DFT results

When the 9 O atoms (those within 4 Å of the defect) at interstitial H (charge -1; as H on metal; nearest metals Ga at 1.7 Å, In at 1.9 Å, Ga at 2.9 Å, Ga at 3.0 Å and In at 3.5 Å) in amorphous In-Ga oxide (In:Ga = 1:1) is calculated with r²SCAN (remark: not checked against measurements; a learned potential made the glass; usually not the lowest form at this charge; without the cell's charged background, about 0.2 eV higher per unit of positive charge), the mean O 1s binding energy shift in the initial-state approximation, relative to the same atoms without the defect is -0.27 eV.